orthorhombic ordered NiGe0.5Si0.5(110) slab (Pmm2, no. 25), 11.4 Å thick film by GGA-PBE → N(E) within ~0.2 eV of EF 0.260 states/eV per atom
rock-salt AlAs (Fm-3m), (001) surface, 5.2 Å film by PBEsol+SOC → N(E) within ~0.2 eV of EF 0.468 states/eV per atom
orthorhombic Ni3Fe(100) slab (Pmmn, no. 59), 6.1 Å thick film by GGA-PBE → N(E) within ~0.2 eV of EF 1.168 states/eV per atom, spin polarization around the Fermi energy -77.87 %, largest atomic spin magnetic moment 2.940 Bohr magnetons
monoclinic Ni5Ag2(100) slab (C2/m, no. 12), 10.2 Å thick film by GGA-PBE → N(E) within ~0.2 eV of EF 1.338 states/eV per atom, spin polarization around the Fermi energy -69.69 %, largest atomic spin magnetic moment 0.723 Bohr magnetons